First-principles data

[DFT (PBEsol)] Mo3Si in Pm-3n, Ti on Si's site (remark: not checked against measurements): relative formation energy of Ti (most stable site = 0) under extreme Mo-rich conditions, at which a native defect forms at no energy cost = 0.00 eV, relative formation energy of Ti (most stable site = 0) under extreme Si-rich conditions, at which a native defect forms at no energy cost = 3.49 eV, formation energy above that of the most favorable Ti site, for chemical potentials at the middle of their allowed range = 1.63 eV
[DFT (PBEsol)] NiSi2 in #225, Ti_Ni (remark: not checked against measurements; the real crystal may never be dilute in its defects): relative formation energy of Ti (most stable site = 0) under extreme Ni-rich conditions, at which a native defect forms at no energy cost = 1.77 eV, relative formation energy of Ti (most stable site = 0) under extreme Si-rich conditions, at which a native defect forms at no energy cost = 0.35 eV, formation energy above that of the most favorable Ti site, for chemical potentials at the middle of their allowed range = 1.06 eV
[RPBE] Al3Zr in #139, Ti_Al, 4d Wyckoff site of Al, ZrAl3 structure type, Pearson symbol tI16 (remark: not checked against measurements): relative formation energy of Ti (most stable site = 0) under extreme Al-rich conditions, at which a native defect forms at no energy cost = 2.84 eV, relative formation energy of Ti (most stable site = 0) under extreme Zr-rich conditions, at which a native defect forms at no energy cost = 0.24 eV, formation energy above that of the most favorable Ti site, for chemical potentials at the middle of their allowed range = 1.21 eV
[RPBE] Al3Nb in I4/mmm, Ti on Nb's site, D022 structure (remark: not checked against measurements): relative formation energy of Ti (most stable site = 0) under extreme Al-rich conditions, at which a native defect forms at no energy cost = 0.00 eV, relative formation energy of Ti (most stable site = 0) under extreme Nb-rich conditions, at which a native defect forms at no energy cost = 0.89 eV, formation energy above that of the most favorable Ti site, for chemical potentials at the middle of their allowed range = 0.00 eV
[r2SCAN meta-GGA] CuAl in #12, Ti_Cu, Cu site, Wyckoff position 4i, nearest neighbor Al at 2.38 Å, β = 125° (remark: not checked against measurements): relative formation energy of Ti (most stable site = 0) under extreme Cu-rich conditions, at which a native defect forms at no energy cost = 0.90 eV, relative formation energy of Ti (most stable site = 0) under extreme Al-rich conditions, at which a native defect forms at no energy cost = 0.42 eV, formation energy above that of the most favorable Ti site, for chemical potentials at the middle of their allowed range = 0.45 eV
[DFT (PBEsol)] TaSi2 in #180, Ti_Si (remark: not checked against measurements): relative formation energy of Ti (most stable site = 0) under extreme Ta-rich conditions, at which a native defect forms at no energy cost = 0.00 eV, relative formation energy of Ti (most stable site = 0) under extreme Si-rich conditions, at which a native defect forms at no energy cost = 5.55 eV, formation energy above that of the most favorable Ti site, for chemical potentials at the middle of their allowed range = 2.44 eV